DFT results

## Ga6N5P [P3m1]
AM05 results
remark: doubtful: it includes the strain energy of another functional's geometry
energy of formation: -0.50 eV/atom

## orthorhombic tin monoselenide [Pnma]
GGA-PBE results
remark: doubtful: it includes the strain energy of another functional's geometry
energy of formation: -0.43 eV/atom
experiment: formation enthalpy -88.6 kJ/mol

## Co2Cu3 [R-3m]
GGA-PBE results
remark: doubtful: it includes the strain energy of another functional's geometry
energy of formation: 0.07 eV/atom

## beta-quartz silicon dioxide
DFT-LDA results
energy of formation: -3.16 eV/atom
experiment: SiO2 (amorphous): formation enthalpy -903.49 kJ/mol, or -3.1213 eV/atom (298.15 K)

## PdSiW [Cm]
r²SCAN results
energy of formation: -0.06 eV/atom

## BiTeTh [P4/nmm]
r²SCAN results
energy of formation: -1.08 eV/atom

## C2N3Zr5 [C2/m]
GGA-PBE results
energy of formation: -1.47 eV/atom

## ordered Ge0.5Si0.5O2 [P6_3mc]
MACE-MPA-0 (machine-learned potential) results
energy of formation: -2.32 eV/atom

## Ba3B2As4 [P212121]
PET-OMat-S (machine-learned potential) results
energy of formation: -0.58 eV/atom

## HfMo2N4Zr [Pmm2]
MACE-MPA-0 (machine-learned potential) results
remark: doubtful: it relaxed to a cell whose proportions differ from the given one's by over 8%
energy of formation: -0.88 eV/atom

## Al4Bi2AsSb [P-42m]
r²SCAN results
energy of formation: -0.18 eV/atom

## ScCuSi [P-62m]
GGA-PBEsol results
remark: doubtful: it includes the strain energy of another functional's geometry
energy of formation: -0.72 eV/atom

## Ti2HfC3 [I4/mmm]
SCAN results
remark: doubtful: it includes the strain energy of another functional's geometry
energy of formation: -1.01 eV/atom

## ordered Ta0.5Nb0.5Sb [Imm2]
GGA-PBEsol results
energy of formation: -0.11 eV/atom

## CuOSY [P-6m2]
SevenNet-l3i5 (machine-learned potential) results
energy of formation: -1.53 eV/atom

## La2GaAlS6 [P4/mmm]
GGA-PBEsol results
energy of formation: -1.30 eV/atom